| compound | system | functional | remark | quadrupole coupling C_Q of ¹¹⁵In [MHz] |
|---|---|---|---|---|
| amorphous InGaZnO4 of low density (4.75 g/cm³) | In atom (bonded to 5 O at 2.03 to 2.20 Å), defect-free, quenched sample 7 | r²SCAN with semicore states | such values missed their lab check, which had only other elements; a learned potential made the glass | 173 |